We ran DFT-r2SCAN on a Zn atom (bonded to 5 O; to 4 O without the defect; 2.81 Å from the defect) at an O vacancy holding two H (charge +2; as one H on metal and a hydroxyl; the missing O was bonded to 3 In and 1 Zn; nearest metals In at 2.0 Å, In at 2.3 Å, In at 2.4 Å, Zn at 2.4 Å and Zn at 3.0 Å) in amorphous InGaZnO4 (remark: such values missed their lab check; a learned potential made the glass) and found that its electric quadrupole interaction constant C_Q(⁶⁷Zn) is 30.3 MHz and its η (EFG) is 0.59.